DFT results

We ran HSE06 on a-InGaZnO₄ with interstitial O (at a site where it rests at charge 0 as a peroxide ion, with O bonded to Ga at 1.99 Å, Zn at 2.06 Å, In at 2.30 Å, and O bonded to Zn at 1.99 Å, Zn at 2.20 Å, Fermi level at the conduction band minimum, against ½O2) (remark: a learned potential made the glass; not checked against measurements, and a related check on crystals missed; a single hole may be bound too weakly; one site in one model) and found that its formation energy in charge state -1 is 0.06 eV.